formula  system  theory  remark  result
amorphous In-Zn mixed oxide with a molar In-to-Zn ratio of 2:1  O atom (bonded to 3 In at 2.05 to 2.17 Å), defect-free, quenched sample 4  HSE06 on r²SCAN geometries  such values missed their lab check; a learned potential made the glass  ¹⁷O NMR quadrupolar coupling parameter C_Q 5.40 MHz
Al-site Ir at the coincidence interface of IrAl(110) on O-terminated α-quartz SiO2(0001)  one antisite atom per 1.27 nm², matched at 10:6 surface cells, rotated by 0°, SiO2 strained by 1.4% and -0.6%  PBEsol  not checked against measurements; an idealized interface, with no sites tried inside the SiO2; the partner has distorted  min E_seg vs. substitutional solute in bulk IrAl (E_seg < 0: segregation favored) -0.78 eV